Calculated properties

When a Tc substitutional on Ti (Tc_Ti) in rutile (titanium dioxide) (charge -2, spin 3/2, about Cs symmetry, nucleus: Ti with 6 O at 1.87 to 2.02 Å, 3.56 Å from the atom with the most spin) is calculated with r2SCAN on HSE06 geometries (remark: hardly checked against measurements for such a metal; this charge is never the stable one; the orbital term is left out, and may be large; in a test radical the isotropic part was over 25% off the all-electron value), the dipolar hyperfine constant T for ⁴⁷Ti (A∥ = a_iso + 2T) is -0.64 MHz.